Task: estimate the PBEsol at r²SCAN's lattice result for Hf replacing Al next to Si replacing Al in θ-Al2O3 (space group C2/m, No. 12) (charge -2, Cs symmetry, atom: the defect's Si, with 4 O as neighbours).
Answer: single-atom (Einstein) wavenumber (stiffest axis, with all other atoms held) 512 cm-1

Q: What does PBEsol on r²SCAN geometries give for Ge replacing Si in Pd2Si (space group P-62m, No. 189) (the lowest of the inequivalent sites) (remark: not checked against measurements)?
A: The solution energy (against bulk Ge and bulk Si) is 0.46 eV.

Task: estimate the CCSD(T)//ωB97X-D3(BJ) result for the gas-phase dissociative ionization e⁻ + FeCpH(CO) → FeH(CO)⁺ + Cp + 2 e⁻ (remark: not checked against measurements; a large triples correction).
Answer: thermochemical threshold energy at 0 K 11.33 eV

Q: What does r2SCAN meta-GGA give for an O atom (bonded to 3 In and 1 Ga; 3.72 Å from the defect) at interstitial H (charge +1; as a hydroxyl; nearest metals In at 2.5 Å, In at 2.7 Å, Ga at 2.7 Å, In at 2.7 Å and In at 2.9 Å) in amorphous InGaO_x (In/Ga = 2/1) (remark: such values missed their lab check; a learned potential made the glass)?
A: The quadrupole coupling C_Q of ¹⁷O is -2.63 MHz and the field-gradient asymmetry η is 0.31.

Q: What does r²SCAN+rVV10 give for a free-standing (111) film of 10 cation layers cut from polar orthorhombic (Pca21) HfO2 (polar axis c, with 1 × (F⁻ added on the positive face and O replaced by F on the negative face) per 45 Å² cell) (remark: not checked against measurements)?
A: The mean cation Bader charge in cation layer 1 (counted from the polarization's positive face) is 2.65 e, the mean cation Bader charge in cation layer 2 (counted from the polarization's positive face) is 2.66 e, the mean cation Bader charge in cation layer 3 (counted from the polarization's positive face) is 2.66 e, the mean cation Bader charge in cation layer 4 (counted from the polarization's positive face) is 2.66 e, the mean cation Bader charge in cation layer 5 (counted from the polarization's positive face) is 2.66 e and the mean cation Bader charge in cation layer 6 (counted from the polarization's positive face) is 2.66 e.

Task: estimate the ωB97X-D3(BJ) result for gaseous Hf(CH3)4.
Answer: dipole moment 0.01 D

Task: estimate the HSE06 on r²SCAN geometries result for an O atom (bonded to 1 In, 1 Ga and 2 Zn; 2.92 Å from the defect) at an O vacancy (charge 0; the missing O was bonded to 2 In and 2 Zn; nearest metals In at 1.8 Å, In at 1.9 Å, Zn at 2.0 Å, Zn at 2.6 Å and Ga at 3.7 Å) in In-Ga-Zn oxide (amorphous, 5:1:6 metal atomic ratio) (remark: such values missed their lab check; a learned potential made the glass).
Answer: quadrupole coupling C_Q of ¹⁷O -3.70 MHz

Task: estimate the r²SCAN on HSE06 geometries result for B replacing Ga next to Fe replacing Ga in GaN (charge 0, spin 5/2, about C1 symmetry, nucleus: Ga with 4 N at 1.94 to 1.95 Å, 3.17 Å from the atom with the most spin) (remark: the isotropic part lacks core polarization; in a test radical the isotropic part was over 25% off the all-electron value).
Answer: isotropic ⁶⁹Ga hyperfine coupling a 7.33 MHz and axial ⁶⁹Ga hyperfine coupling b (A∥ = a + 2b) 1.11 MHz

Task: estimate the ωB97M-V/C-PCM//B3LYP-D4 result for the Si–N bond-breaking reaction between HF2⁻ and a cluster mimicking silicon nitride (Si(OH)3-NH2) under aqueous conditions (2 further explicit waters, etchant at 1 mol/L, associative path) (remark: this method missed its lab check; ωB97M-V's Si-N barriers are far below those from measured etch rates).
Answer: Gibbs energy barrier at 25 °C (largest rise from the reactants or any minimum reached first) 46.0 kJ/mol and log10 of the Eyring rate per bond in s⁻¹ (25 °C, 1 mol/L of etchant) 4.7

Task: estimate the r²SCAN on r²SCAN+rVV10 geometries result for a surface Ta atom (bonded to 5 N, and to I of the adsorbate; 0.6 Å below the adsorbate-free surface's top heavy atom; one of 2 alike) beside reacted HI (split into I (on Ta) and H (on Ta)) on bare cubic TaN(100), distorted (coverage 0.65 per nm²) (remark: the thin slab distorts; the surface is metastable, as it has a lower form; other products may be lower).
Answer: Bader charge of Ta (ground state) 1.79 e and Bader charge of Ta (with the core hole, counting its charge) 1.30 e

Task: estimate the HSE06 hybrid DFT result for a substitutional As atom next to a substitutional As atom in Si (net spin 0 μB at charge +2 and 1 μB at charge +1) (remark: the pair isn't bound at some charges; such values missed their lab check).
Answer: relaxation energy (charge +2, from the geometry of charge +1) 0.22 eV, Huang Rhys factor (charge +2, from the geometry of charge +1) 8.6, effective phonon energy (charge +2, along the +2/+1 configuration coordinate) 25 meV, relaxation energy (charge +1, from the geometry of charge +2) 0.16 eV, Huang Rhys factor (charge +1, from the geometry of charge +2) 8.1 and effective phonon energy (charge +1, along the +2/+1 configuration coordinate) 20 meV

Task: estimate the r²SCAN+rVV10 result for polar orthorhombic (Pca21) HfO2 with In on 6.25% of the cation sites and compensating vacancies on 1.56% of the O sites (clamped to the polar phase's (001) plane at 0% biaxial strain, in its own lowest orientation, one quasi-random Hf30In2O63 cell).
Answer: effective coordination number of In 6.1, mean bond length of In 2.179 Å, effective coordination number of Hf 6.7, mean bond length of Hf 2.129 Å, effective coordination number of O 3.4 and mean bond length of O 2.131 Å

Task: estimate the HSE06 hybrid DFT result for a regular Ga atom (as a self-trapping site) near the interface of amorphous SiO2 on amorphous InGaZnO4 (5.4 Å into the amorphous InGaZnO4 from interface 1, at a site bonded to 4 O) (remark: one site in one model; shallow levels aren't counted).
Answer: stable charge across the gap of amorphous InGaZnO4 0.00 e

Task: estimate the HSE06 on r²SCAN+rVV10 geometries result for polar orthorhombic (Pca21) HfO2 with Ce on 12.5% of the cation sites ((001) film at 0% biaxial strain, one quasi-random Hf28Ce4O64 cell, uniform polarization reversal through the tetragonal structure).
Answer: calculated band gap (at the transition state) 4.1 eV

Task: estimate the HSE06 hybrid DFT result for W replacing Hf next to Y replacing Hf in ordered Hf0.5Zr0.5O2 (space group Pc, No. 7) (an ordered alloy, in its lowest form at each charge) (remark: its two charges lie on unlike sites or axes; not checked against measurements).
Answer: transition level above valence band (0/-1) 3.69 eV, pressure coefficient of the transition level's height above the valence band (0/-1) 13 meV/GPa and pressure coefficient of the transition level's depth below the conduction band (0/-1) -3 meV/GPa

Task: estimate the r2SCAN meta-GGA result for Nb at the symmetric [1-100] tilt grain boundary with (11-23) boundary plane in hcp Ru (one solute atom per 0.83 nm²) (remark: not checked against measurements; the host has moments that may be an artifact).
Answer: free-surface segregation energy from a substitutional site in bulk Ru (negative if bound) (solute left where the cleavage finds it) -0.65 eV

Task: estimate the r²SCAN on HSE06 geometries result for Al replacing Ge next to F replacing O in α-quartz GeO2 (charge -1, spin 1/2, about C1 symmetry, nucleus: O with 2 Ge at 1.73 to 1.76 Å, 3.29 Å from the atom with the most spin) (remark: this charge is never the stable one).
Answer: quadrupole coupling eQVzz/h of ¹⁷O -7.31 MHz and net spin on the atom (in its Voronoi cell) 0.013 electrons

Q: What does r²SCAN+rVV10//rev-vdW-DF2 give for the elementary step HCOOH* → COOH* + H* on F-covered Mo(321) with 10.8 preadsorbed F atoms per nm² (1.11 nm² cell) (remark: the same calculation in rev-vdW-DF2 missed its lab check on clean surfaces' barriers; any barrier to entering the layer is left out)?
A: The energy of the transition state relative to the gas-phase reactant is -0.24 eV.

Task: estimate the HSE06 hybrid DFT result for C replacing O next to a K interstitial defect in low quartz (SiO2) (charge +1, spin 1, about C1 symmetry) (remark: such values missed their lab check; not corrected for spin contamination).
Answer: zero-field splitting D (spin-spin part only) 23857 MHz and size of the zero-field splitting E (spin-spin part only) 199 MHz

Task: estimate the ωB97M-V//ωB97X-D3(BJ) result for gaseous CoCp(CO)(thf) (name: carbonyl(cyclopentadienyl)(tetrahydrofuran)cobalt) (remark: the singlet is spin-contaminated, so the true gap may differ much; a ground state's spin is unsure).
Answer: electronic energy of the singlet relative to the triplet 0.34 eV

Q: What does r²SCAN with HSE06 band edges give for Sc replacing Ta in Aurivillius-phase Ta2Bi2SrO9 (space group Cmc21, No. 36) (in the growth that favours it most, with chemical potentials relative to the elements of -8.01 eV for Sc and -8.79 eV for Ta) (remark: not checked against measurements)?
A: The formation energy with Fermi level at valence band top (charge 0) is 2.64 eV, the formation energy with Fermi level at valence band top (charge -2) is 4.48 eV and the formation energy with Fermi level in mid gap is 0.71 eV.

Task: estimate the r2SCAN meta-GGA result for a free-standing 1.18 nm thick (110) film of HfSi2 (space group Cmcm) (20 atomic layers, both faces Si-terminated and cut 0.38 Å above the next Si layer) (remark: this method missed its lab check on elements' work functions).
Answer: work function 4.97 eV

Task: estimate the binary-encounter-Bethe (BEB) theory on G0W0 levels//ωB97X-D3(BJ) result for gaseous ScS (name: scandium monosulfide) (remark: not checked against measurements).
Answer: peak total electron-impact ionization cross section 10.1 Å² and electron energy at the peak of the ionization cross section 52 eV

Task: estimate the DD-PBE0 on HSE06 geometries result for O replacing As next to Te replacing As in GaAs (charge +1, spin 1/2, about C1 symmetry, nucleus: As with 4 Ga at 2.44 to 2.46 Å, 2.46 Å from the atom with the most spin) (remark: this charge is never the stable one; the isotropic part lacks core polarization).
Answer: isotropic ⁷⁵As hyperfine coupling a 70.1 MHz and axial ⁷⁵As hyperfine coupling b (A∥ = a + 2b) 13.6 MHz

Q: What does GGA-PBEsol give for ScAl3 (space group Pm-3m, No. 221) (L12 structure, in uniaxial strain normal to (111), lateral lattice held) (remark: not checked against measurements)?
A: The ideal strength in uniaxial strain (first peak of the true stress) is 15.9 GPa and the engineering tensile strain at the peak stress is 21 %.

Task: estimate the DD-PBE0 on r²SCAN geometries result for Ti interstitial in a-Si4O5N2 (charge +3, Fermi level at mid-gap, mean over cells' lowest sites) (remark: not checked against measurements; a learned potential made the glass).
Answer: solution energy (against a free Ti atom) -1.25 eV

Q: What does harmonic transition-state theory on rev-vdW-DF2 give for the reaction HCOOH* → HCO* + OH* on Ir(111) precovered with 2.5 Me-amd per nm² (1.61 nm² cell, Me-amd: N,N'-dimethylacetamidinate) (remark: this method missed its lab check on clean surfaces' barriers; any barrier to entering the layer is left out)?
A: The log10 of the reaction probability per collision from the gas (300 °C, if the layer doesn't block it) is -1.3.

Task: estimate the r²SCAN+rVV10//rev-vdW-DF2 result for the reaction RuCl2(CO)3* + H* → RuCl(CO)3* + HCl* on Ru/Si-terminated CsCl-type RuSi(110) precovered with 10.3 H per nm² (0.97 nm² cell) (remark: the same calculation in rev-vdW-DF2 missed its lab check on clean surfaces' barriers; the clean surface was searched harder than the layer).
Answer: energy of the transition state less that on the clean surface, both relative to the gas 1.31 eV

Q: What does r²SCAN+rVV10 give for isolated tellurium adatom on an unsupported 2H-WSe2 monolayer?
A: The most stable charge with Fermi level in mid gap is 0.00 e.

Q: What does ωB97M-V/C-PCM//B3LYP-D4 give for aqueous-phase scission of the silicon–oxygen bond in Si(OH)3-OSi(OSiH3)3 (a molecular model for SiO2) by the HF2⁻ ion (3 further explicit waters, etchant at 1 mol/L, associative path) (remark: this method missed its lab check)?
A: The Gibbs energy of the reactant complex relative to the separated reactants (25 °C) is 6.9 kJ/mol, the Gibbs energy of the first transition state relative to the separated reactants (Si-F forms and H transfer, 25 °C) is 56.0 kJ/mol, the Gibbs energy of the first intermediate relative to the separated reactants (adduct, 25 °C) is 18.2 kJ/mol, the Gibbs energy of the second intermediate relative to the separated reactants (adduct, 25 °C) is 32.5 kJ/mol, the Gibbs energy of the third transition state relative to the separated reactants (Si-O breaks, 25 °C) is 34.8 kJ/mol and the Gibbs energy of the product complex relative to the separated reactants (25 °C) is 8.5 kJ/mol.

Q: What does TASK on r²SCAN geometries give for CdTe (F-43m) with Cl on 1.56% of the Te sites (2.3×10²⁰ cm⁻³) (periodic array of neutral dopants, at the undoped r2SCAN+rVV10 lattice, no spin-orbit coupling) (remark: not checked against measurements)?
A: The shift of the valence band edge on doping (aligned at the host's cores) is -0.026 eV, the spectral weight kept by the valence band edge is 96 %, the share of the valence band edge on Cl is 0.1 %, the shift of the conduction band edge on doping (aligned at the host's cores) is -0.086 eV, the spectral weight kept by the conduction band edge is 96 % and the share of the conduction band edge on Cl is 0.7 %.

Task: estimate the r2SCAN meta-GGA result for Si_Ge at the perfect screw dislocation in Ge (space group Fd-3m, No. 227) (Burgers vector 1/2⟨110⟩, line along ⟨110⟩, core structure: glide set, reconstructed with a double period, one defect per 16.1 Å of line).
Answer: distance from Si to its nearest atom (at the core, charge 0) 2.37 Å, Löwdin charge of Si (at the core, charge 0) 0.14 e, distance of its best site from the core's centre (charge 0) 4.3 Å and excess Voronoi volume of its best site in the clean core (charge 0) -3.3 %